formula & symmetry & functional & result \\
\hline
CoMnCaC$_2$ & No. 119 & DFT (r2SCAN) & unscreened Drude plasma energy 2.61 eV; lowest principal unscreened plasma frequency 1.90 eV; lowest plasmon frequency 12.27 eV; solar absorptance α$_s$ (opaque) 55 %; visible light transmittance of a 10 nm film 36 %; bandwidth of hyperbolic dispersion 0.00 eV \\
Nb6PtC4 & Cmcm & DFT (r2SCAN) & unscreened Drude plasma energy 3.30 eV; lowest principal unscreened plasma frequency 2.36 eV; lowest plasmon frequency 21.58 eV; solar absorptance α$_s$ (opaque) 41 %; visible light transmittance of a 10 nm film 22 %; bandwidth of hyperbolic dispersion 0.00 eV \\
Ca3Al4Si2 & C2/m & DFT (r2SCAN) & unscreened Drude plasma energy 3.06 eV; lowest principal unscreened plasma frequency 2.76 eV; lowest plasmon frequency 13.25 eV; solar absorptance α$_s$ (opaque) 55 %; visible light transmittance of a 10 nm film 26 %; bandwidth of hyperbolic dispersion 0.00 eV \\
W$_3$Nb$_2$Ta$_4$ & No. 164 & DFT (r2SCAN) & unscreened Drude plasma energy 6.95 eV; lowest principal unscreened plasma frequency 6.42 eV; lowest plasmon frequency 23.27 eV; solar absorptance α$_s$ (opaque) 34 %; visible light transmittance of a 10 nm film 22 %; bandwidth of hyperbolic dispersion 0.00 eV \\
Sr2RhC2 & P-3m1 & DFT (r2SCAN) & unscreened Drude plasma energy 2.88 eV; lowest principal unscreened plasma frequency 1.84 eV; lowest plasmon frequency 3.19 eV; interband absorption edge 0.69 eV; transparency bandwidth above the plasmon resonance 0.00 eV; solar absorptance α$_s$ (opaque) 63 % \\
Pt$_3$MgB & No. 5 & DFT (r2SCAN) & unscreened Drude plasma energy 2.86 eV; lowest principal unscreened plasma frequency 2.46 eV; lowest plasmon frequency 17.16 eV; plasmonic figure of merit −ε′/ε″ at 633 nm 0.04; solar absorptance α$_s$ (opaque) 42 %; visible light transmittance of a 10 nm film 23 % \\
Ce$_2$N$_2$H & No. 164 & DFT (r2SCAN) & unscreened Drude plasma energy 0.58 eV; lowest principal unscreened plasma frequency 0.41 eV; lowest plasmon frequency 12.87 eV; solar absorptance α$_s$ (opaque) 72 %; visible light transmittance of a 10 nm film 51 %; bandwidth of hyperbolic dispersion 0.00 eV \\
AuAg$_3$Sr$_2$ & No. 69 & DFT (r2SCAN) & unscreened Drude plasma energy 4.61 eV; lowest principal unscreened plasma frequency 3.99 eV; lowest plasmon frequency 7.87 eV; plasmonic figure of merit −ε′/ε″ at 633 nm 0.55; solar absorptance α$_s$ (opaque) 37 %; visible light transmittance of a 10 nm film 38 % \\